Computed values

Formula & Space group & Theory & Remark & Energy of mixing from Hg2MgO3 and Cd2MgO3 in the Cmc21 structure [meV/atom] \\
\hline
CdHg3Mg2O6 & P1 & revTPSS & doubtful: it includes the strain energy of another functional's geometry & -0.922 \\